Simulation summary

Crystal	Symmetry	Method	Average nearest-neighbor distance at the 4-coordinate Ag site [Å]
IrAgS4	P2/m, No. 10	r²SCAN	2.420
K2LiAgPbO4	Cm	r²SCAN	2.330
Ag2B2S2TeSe	C2, No. 5	HSE06	2.711